Calculated properties

aqueous protolytic equilibrium [Co(C5H7O2)(H2O)4]²⁺ ⇄ [Co(C5H7O2)(OH)(H2O)3]⁺ + H⁺, ligand, in any protonation state: acetylacetonate by DLPNO-CCSD(T)/CBS//B3LYP-D4 plus ωB97M-V/SMD solvation with no outer waters and a literature proton hydration energy (remark: the same calculation in ωB97M-V/SMD missed its lab check; the method's mean absolute error on like measurements is 4.4 log units) → ionisation constant pKa at 25 °C -0.6
regular O atom (as a self-trapping site) near the interface of amorphous HfO2 on amorphous SiO2, 1.1 Å into the amorphous HfO2 from interface 1, at a site bonded to 2 Hf, Fermi level at the VBM of amorphous HfO2 by HSE06 hybrid DFT (remark: one site in one model; not checked against measurements) → E_form in charge state q = +2, referenced to the as-built neutral configuration -0.70 eV, E_form in charge state q = +1, referenced to the as-built neutral configuration -0.13 eV, E_form in charge state q = 0, referenced to the as-built neutral configuration 0.00 eV
monoclinic ZrO2 [P21/c], Ta on Zr's site next to a vacancy of O, charge -3, on the O site with 3 Zr at 2.05 to 2.16 Å, atom: Ta with 4 O at 2.03 to 2.17 Å and 2 Zr at 2.77 to 2.83 Å, part of the defect by r²SCAN ΔSCF (remark: such values missed their lab check, which had only other elements; the frozen core may make Ta's shifts 10 to 20% too large) → initial-state Ta 4f binding-energy shift with respect to the Ta_Zr defect with charge +1 -4.11 eV
ordered Hf0.5Zr0.5O2 [Pc], substitutional Co on the Hf site (CoHf), polar orthorhombic phase, Hf and Zr in alternate (001) planes, charge 0, spin 5/2, about C1 symmetry, nucleus: Hf with 7 O at 2.01 to 2.35 Å, 3.97 Å from the atom with the most spin by PBEsol on HSE06 geometries (remark: hardly checked against measurements for such a metal; a lower, rearranged state exists; the isotropic part lacks core polarization) → isotropic component of the ¹⁷⁷Hf hyperfine tensor -1.11 MHz, axial part (A∥ − A_iso)/2 of the ¹⁷⁷Hf hyperfine tensor -0.14 MHz